{"compound": "pristine Mo(110)", "system": "surface Mo atom (bonded to 10 Mo, and to 2 C and N of the adsorbate; 0.1 Å below the adsorbate-free surface's top heavy atom) beside intact adsorbed benzotriazole, coverage 0.89 per nm²", "method": "r2SCAN ΔSCF on r2SCAN+rVV10 geometries", "remark": "its lab check passed, but had no case like this", "E_B(Mo 3d5/2) (E_F = 0, calibrated to one experimental line) [eV]": 227.73, "Mo 3d5/2 CLS relative to the substrate component [eV]": -0.17, "Mo 3d5/2 CLS in the initial-state approximation, relative to the substrate peak [eV]": -0.06, "final-state contribution to the Mo 3d5/2 core-level shift relative to the substrate peak [eV]": -0.11}